hexagonal HoAgSn in P6_3mc; r2SCAN; product of resistivity and electron mean free path along the least favourable axis 133 ×10⁻¹⁶ Ω m²
tetragonal CaCuBN in P4/nmm; r2SCAN; product of resistivity and electron mean free path along the least favourable axis 55.8 ×10⁻¹⁶ Ω m²
tetragonal Sn5AsTe4 in I4; r2SCAN+rVV10; product of resistivity and electron mean free path along the least favourable axis 32.0 ×10⁻¹⁶ Ω m²
orthorhombic Ca6Rh2Sn in Immm; r2SCAN; product of resistivity and electron mean free path along the least favourable axis 101 ×10⁻¹⁶ Ω m²; spin polarization of the current 15 %